Calculated properties

Within GGA-PBEsol, trigonal MgSeTe2Zn2 in P3m1 (remark: without LO-TO splitting) is found to have a highest phonon wavenumber at q = 0 (without LO–TO splitting) of 290 cm⁻¹. orthorhombic BCNb2 in Amm2 was studied in r2SCAN meta-GGA (remark: without LO-TO splitting), where its highest phonon wavenumber at q = 0 (without LO–TO splitting) equals 603 cm⁻¹. monoclinic intermetallic Fe2Pt2Al in C2/m was studied in EAM (force field) (remark: without LO-TO splitting), where its highest phonon wavenumber at q = 0 (without LO–TO splitting) equals 300 cm⁻¹. YAu2 in I4/mmm was studied in PET-OMAD-S (machine-learned potential) (remark: without LO-TO splitting), where its highest phonon wavenumber at q = 0 (without LO–TO splitting) equals 174 cm⁻¹.